* CrAsSe4 (C2/m), spins up-up-down: MVS net magnetization 0.1 Bohr magnetons per atom
* Y-W compound Y2W (I4/mmm), at 4 GPa: HSE computed energy band gap 0.0 eV
* PtGeTe (Pca21): r²SCAN Voigt–Reuss–Hill shear modulus 71.93 GPa, polycrystalline Young's modulus (Hill) 179.7 GPa, Poisson's ratio νH in the Hill approximation 0.249, speed of sound (longitudinal, polycrystalline) 4.530 km/s, speed of sound (shear waves, polycrystal) 2.619 km/s
* C4H6AuF6N2P (Pa-3), -2% uniaxial strain along [110]: rVV10 (remark: doubtful: the cells may differ in a second way, such as a distortion that only some of them made, so their differences needn't come from the stated change) computed smallest valence-to-conduction band gap at the same k-point 4.428 eV
* Au-Cu-Sn compound AuCu3Sn4 (C2/m), -2.4% biaxial strain in the (100) plane, other dimensions held: r²SCAN N(E) within ~0.2 eV of EF 0.294 states/eV per atom, energy relative to the unstrained structure 16.77 meV per atom, average in-plane stress (tensile positive) -5.771 GPa
* NaP3O8 (C2/m), -3% uniaxial strain along [001], other dimensions held: DSH computed smallest valence-to-conduction band gap at the same k-point 9.565 eV
* magnesium mercury lead telluride MgHg2Pb2Te5 (Imm2): GGA-PBEsol (remark: doubtful) me* 1.43 m0
* CaGa2Se2Te2 (Cccm), +3.6% biaxial strain in the (001) plane, other dimensions held: r²SCAN hole effective mass (harmonic mean over directions) 0.593 m0, energy relative to the unstrained structure 19.46 meV per atom, average in-plane stress (tensile positive) 2.764 GPa